{"compound": "monoclinic S5 Ta2", "space_group": "C2/m, No. 12", "method": "r²SCAN", "average S-site bond length (2 nearest neighbors) [Å]": 2.358}